Calculated properties

According to PBEsol on HSE06 geometries, a Ga-for-Zr substitution in monoclinic ZrO₂ (space group P2₁/c) (charge +1, spin 1, about C1 symmetry, nucleus: Zr with 7 O at 2.06 to 2.27 Å, 3.72 Å from the atom with the most spin) (remark: a lower, rearranged state exists; the isotropic part lacks core polarization) has a ⁹¹Zr anisotropic hyperfine coupling constant b (A∥ = a + 2b) of -0.28 MHz.